* strontium thallium oxide (SrTl₂O₂) (#166), 2D form, 3 layers: r²SCAN+D4 theoretical band gap 2.20 eV